Computed values

Formula; Symmetry; Theory; Calculated smallest direct gap [eV]
ScNbIr2Bi2 intermetallic; I-42d; HSE; 1.41
SrKSbO3; R3m; HSE; 4.79
SrCa3SnS5 (strontium calcium tin sulfide); P1; r²SCAN; 2.29
Rb2MgGeCl6; Amm2; r2SCAN+rVV10; 1.94